formula, space group, case, method, remark, surface energy [J/m2]
Cd₃Hg₂STe₄(010) surface, P1, film thickness 9.0 Å, SevenNet-l3i5+D3(BJ) (machine-learned potential), -, 0.3
RuTlF₆(112̄0) surface, R3̄m, film thickness 15.5 Å, PBEsol, -, 0.1
WPd3, Pmmn, "(100) surface, 6.8 Å film", PBEsol, -, 2.2
PdPS, P213, "(001) surface, 5.8 Å film", r²SCAN, doubtful: it includes the strain energy of another functional's geometry, 0.5
IrBiP, P21/c, "(001) surface, 5.9 Å film", PET-MAD-S 1.6 (machine-learned potential), -, 1.1
Nb₂WRuO₈(010) surface, Cmmm, film thickness 3.4 Å, vdW-DF3-opt2, doubtful: it includes the strain energy of another functional's geometry, 1.3
Zr₄Sn₂CN(112̄0) surface, P3̄m1, film thickness 6.6 Å, r²SCAN+rVV10+SOC, doubtful: it includes the strain energy of another functional's geometry, 2.0
ScZrTi2P2, I4mm, "(100) surface, 7.3 Å film", HSE12s, doubtful: it includes the strain energy of another functional's geometry, 2.1
bismuth dioxide(001) surface, C2/c, film thickness 9.3 Å, vdW-DF2, doubtful: it includes the strain energy of another functional's geometry, 1.0
PdAuAg₄(010) surface, C2/m, film thickness 8.1 Å, optPBE-vdW, doubtful: it includes the strain energy of another functional's geometry, 1.1
HfTiAuN(001) surface, Cmcm, film thickness 8.6 Å, PET-MAD-S 1.6 (machine-learned potential), -, 1.9
barium hexafluorosilicate(112̄0) surface, R3̄m, film thickness 3.6 Å, PBEsol, -, 0.3
V₃C₂(010) surface, Cmcm, film thickness 4.6 Å, r²SCAN, -, 3.9
CaCoNi₂Ga₄(112̄0) surface, R3̄m, film thickness 8.0 Å, HSE06, doubtful: it includes the strain energy of another functional's geometry, 1.2
Pd4AuSn, C2/m, "(110) surface, 14.2 Å film", PET-MAD-S 1.6 (machine-learned potential), -, 1.5
SrCu₂In₅(001) surface, C2/m, film thickness 8.1 Å, PET-MAD-S 1.6 (machine-learned potential), -, 0.7
Ta5Pt, Cmmm, "(010) surface, 20.2 Å film", r²SCAN+D3(BJ)-ATM, -, 3.3
Sc₂InN(101̄0) surface, P6₃/mmc, film thickness 14.0 Å, HSE06, doubtful: it includes the strain energy of another functional's geometry, 1.8
GaAlP₂(001) surface, P2₁/m, film thickness 19.3 Å, PBEsol, -, 0.5
CaLa₄Ag₅(110) surface, P4/mmm, film thickness 10.5 Å, HSE06, doubtful: it includes the strain energy of another functional's geometry, 0.8
VWPd₄(110) surface, P4/mmm, film thickness 3.9 Å, HSE06, doubtful: it includes the strain energy of another functional's geometry, 2.0
NbGa(001) surface, I4₁/amd, film thickness 14.8 Å, r²SCAN+D3(BJ)-ATM, -, 2.6
HfPdSi(001) surface, Pnma, film thickness 3.8 Å, PBEsol, -, 2.4
Cr₈N(100) surface, P4₂/mnm, film thickness 12.4 Å, PBEsol, -, 3.3